| compound | symmetry | system | functional | result |
|---|---|---|---|---|
| SrSnTeO6 | P312 | - | r²SCAN | static dielectric constant 8.7 |
| B4N2PAs | P3m1 | +2.25% shear strain between [11-20] and [0001] | MS-B86bl | computed band gap 0.00 eV |